First-principles data

Q: What does DFT (PBEsol) give for Co (space group P63/mmc) (under a constant hydrostatic pressure of 4 GPa, in tension along [2-1-10], other stresses relaxed, stress and strain counted from the hydrostatic state)?
A: The length of the most stretched Co–Co bond at 0% tensile strain is 2.445 Å, the length of the most stretched Co–Co bond at 1% tensile strain is 2.469 Å, the length of the most stretched Co–Co bond at 2.5% tensile strain is 2.506 Å, the length of the most stretched Co–Co bond at 5% tensile strain is 2.567 Å, the length of the most stretched Co–Co bond at 6.2% tensile strain is 2.598 Å and the length of the most stretched Co–Co bond at 7.5% tensile strain is 2.628 Å.